RbZnAs (P63/mmc) by r²SCAN -> elastic Debye temperature θ_D 257.3 K
Ag1 Pt1 Rh1 (P2/m), 1 + 1 superlattice by HSE -> elastic Debye temperature θ_D 285.4 K
Hf1 Pb1 Sn1 (Amm2), 1 + 1 superlattice by PET-MAD-S 1.6 (machine-learned potential) -> elastic Debye temperature θ_D 169.7 K
In1 N1 Y1 (P3m1), 2 + 2 superlattice by PET-OMat-S (machine-learned potential) -> elastic Debye temperature θ_D 329.6 K
Hf1 Sc2 Tl1 (P4/mmm) by GGA-PBEsol -> elastic Debye temperature θ_D 263.8 K
Al1 Cu2 Ga1 O4 (P-3m1), 1 + 1 superlattice by MACE-MPA-0 (machine-learned potential) -> elastic Debye temperature θ_D 514.1 K
Ag1 Ga1 S1 Se1 (Pmm2), 1 + 1 superlattice by optPBE-vdW -> elastic Debye temperature θ_D 214.6 K
Sr2Ni4GaGe (Pmm2), 1 + 1 superlattice by PET-OMat-S (machine-learned potential) -> elastic Debye temperature θ_D 253.9 K
Ce2Co2SiGeH2 (P4mm), 1 + 1 superlattice by MACE-MPA-0 (machine-learned potential) -> elastic Debye temperature θ_D 387.3 K
Ga1 Ge2 Ni2 Si1 (P1) by PET-OMat-S (machine-learned potential) -> elastic Debye temperature θ_D 413.5 K
Cd1 N3 Ta1 Zn1 (Cm), 1 + 1 superlattice by PET-OMAD-S (machine-learned potential) -> elastic Debye temperature θ_D 324.6 K
As2 Hg1 P2 Zn1 (C2), 1 + 1 superlattice by PET-OMAD-S (machine-learned potential) -> elastic Debye temperature θ_D 236.4 K
ZrSnS2TeSe (Cc), 1 + 1 superlattice by SevenNet-l3i5 (machine-learned potential) -> elastic Debye temperature θ_D 181.4 K
CrFePt2 (Pmm2) by MACE-MPA-0 (machine-learned potential) (remark: not the ground state) -> elastic Debye temperature θ_D 310.5 K
Al1 Au1 Pt1 (Cmme), 2 + 2 superlattice by r²SCAN -> elastic Debye temperature θ_D 191.6 K
As4 Ba1 Sr1 Zr2 (P-6m2), 1 + 1 superlattice by SevenNet-0 (machine-learned potential) -> elastic Debye temperature θ_D 230.1 K
Ag2 Cu2 Ga1 In1 Sc2 (P-4m2), 1 + 1 superlattice by HSE -> elastic Debye temperature θ_D 278.4 K
LaAuAlGa2 (Imm2) by MACE-MPA-0 (machine-learned potential) -> elastic Debye temperature θ_D 267.7 K
B1 C1 Ni2 (C2/m), 2 + 2 superlattice by r²SCAN -> elastic Debye temperature θ_D 544.0 K
Co2 Sc1 Ti4 Y1 (Pm), 1 + 1 superlattice by MACE-MPA-0 (machine-learned potential) -> elastic Debye temperature θ_D 305.3 K
CuRu4 (C2/m) by PET-OMAD-S (machine-learned potential) -> elastic Debye temperature θ_D 467.5 K
B6 Co2 Hf1 Ti1 (Amm2), 1 + 1 superlattice by PET-OMat-S (machine-learned potential) -> elastic Debye temperature θ_D 790.5 K
As1 Cd1 P1 Pb1 (I212121), 1 + 1 superlattice by PET-MAD-S 1.6 (machine-learned potential) -> elastic Debye temperature θ_D 201.1 K
Co1 Cr2 Ir2 Ni1 (Pm), 1 + 1 superlattice by MACE-MPA-0 (machine-learned potential) -> elastic Debye temperature θ_D 435.4 K
HfZrRu2N4 (P2/m) by PET-MAD-S 1.6 (machine-learned potential) -> elastic Debye temperature θ_D 580.0 K
Al2Ga2Se3STe2 (Cm), 1 + 1 superlattice by SevenNet-l3i5 (machine-learned potential) -> elastic Debye temperature θ_D 184.4 K
Ge1 Ni2 Si1 Y1 (P4/nmm), 1 + 1 superlattice by GGA-PBEsol -> elastic Debye temperature θ_D 411.9 K
MgZnS2 (P3m1), 2 + 2 superlattice by GGA-PBEsol -> elastic Debye temperature θ_D 335.6 K
As1 Bi1 Pb2 Rb2 (P3m1) by GGA-PBEsol -> elastic Debye temperature θ_D 130.5 K
Zr2Sc2Co3Ga (P4mm), 2 + 2 superlattice by MACE-MPA-0 (machine-learned potential) -> elastic Debye temperature θ_D 334.2 K
Ni2 Pd1 Pt1 Si2 (P4mm), 1 + 1 superlattice by PET-OMat-S (machine-learned potential) -> elastic Debye temperature θ_D 355.8 K
La2FeRuGe2 (P21/m), 2 + 2 superlattice by GGA-PBEsol -> elastic Debye temperature θ_D 263.0 K